Computed values

Within HSE06, Rb2BaMgF6 in P21/c is found to have a calculated direct band gap of 8.50 eV and a calculated E_g^SOC of 8.41 eV.
Within HSE06, Bi2 Cr1 O6 Zn1 in P1, no. 1 is found to have a calculated direct band gap of 2.21 eV and a calculated E_g^SOC of 1.87 eV.
Within HSE06, Ba7H12Br2 in P-6 is found to have a calculated direct band gap of 4.42 eV and a calculated E_g^SOC of 4.36 eV.
Within HSE06, Ba1 F12 Na4 Pd3 in Im-3, no. 204 is found to have a calculated direct band gap of 3.81 eV and a calculated E_g^SOC of 3.77 eV.